Simulation summary

KICl2 (P63/mmc), Rb substituting for K, 1 in 8 by r²SCAN -> lattice parameter a 5.012 Å, unit-cell parameter c 15.54 Å, average of the 6 shortest interatomic distances from the doping site 3.291 Å, volume change per atom 1.548 %